{"formula": "Zr₅Si₃N(0001)", "sg": "#193", "xc": "r²SCAN", "work function [eV]": 3.24}
{"formula": "Ba₃Ti₃O₈(001)", "sg": "#12", "xc": "r²SCAN", "work function [eV]": 2.27}
{"formula": "tungsten tetraboride(20-21)", "sg": "#194", "xc": "r²SCAN", "work function [eV]": 5.25}
{"formula": "SrPtZn(100)", "sg": "#62", "xc": "DFT-LDA", "work function [eV]": 2.52}
{"formula": "SrNi₂Al₉(20-21)", "sg": "#191", "case": "spin-unpolarized", "xc": "r²SCAN", "work function [eV]": 4.09}
{"formula": "OsGa(110)", "sg": "#221", "xc": "r²SCAN", "work function [eV]": 5.09}
{"formula": "NaIn2Ga", "sg": "P4/mmm", "case": "(212) surface", "xc": "r2SCAN+rVV10", "work function [eV]": 3.70}
{"formula": "CeV₂O₅(111)", "sg": "#55", "xc": "r²SCAN", "work function [eV]": 2.96}
{"formula": "CaSc₄Rh₅(001)", "sg": "#123", "xc": "r²SCAN", "work function [eV]": 2.34}
{"formula": "Lu₃Cu₄Si₄(011)", "sg": "#71", "xc": "r²SCAN", "work function [eV]": 3.93}
{"formula": "NiAs-type scandium monotelluride(10-12)", "xc": "r²SCAN", "work function [eV]": 3.15}
{"formula": "Pd₈Ge₂Si(11-2)", "sg": "#12", "xc": "r²SCAN", "work function [eV]": 4.81}
{"formula": "Li₂MgIn₈(112)", "sg": "#123", "xc": "r²SCAN", "work function [eV]": 3.96}
{"formula": "Ti₂MoIr(211)", "sg": "#225", "xc": "r²SCAN", "work function [eV]": 3.93}
{"formula": "Sm₃Mg₄Ga₄(110)", "sg": "#71", "xc": "r²SCAN", "work function [eV]": 3.01}
{"formula": "SrZnBi₂(001)", "sg": "#63", "xc": "r2SCAN+rVV10", "work function [eV]": 3.65}